PdAu6 (space group P4/mmm), Cd substituting for Au (10-fold site), 1 in 24 / MGGAC / density of states N(E) averaged over approximately E_F ± 0.4 eV 0.267 states/eV per atom
CuScSrTe₃ (space group P2₁/m, No. 11) / hybrid DFT (HSE06) / unit-cell parameter a 8.807 Å / unit-cell parameter b 4.257 Å / cell length c 9.600 Å / D_calc 5.527 g/cm^3 / avg. NN distance r_NN 2.870 Å / β (conventional cell) 104.8 deg
calcium zirconium trioxide (space group Cmcm, No. 63), (010) surface plane, 20.7 Å thin film / rigid-ion Morse (force field) / γ_surf 1.89 J/m^2
HfVO4 (space group Pmmm) / DFT-PBEsol / lowest ω_opt(Γ) (< 0 if imaginary) -298.1 1/cm